## CuAl5Se8 [P-42m]
HSE06 results
calculated least direct gap: 2.45 eV
calculated band gap with spin-orbit coupling: 2.21 eV

## CuTcO4Br [P-1]
HSE06 results
calculated least direct gap: 2.02 eV

## C5H8LiNO4 [P212121]
HSE06 results
calculated least direct gap: 6.39 eV
calculated band gap with spin-orbit coupling: 6.32 eV

## CsCdIrBr6 [P312, #149]
r2SCAN+rVV10 results
calculated least direct gap: 2.38 eV
calculated band gap with spin-orbit coupling: 2.16 eV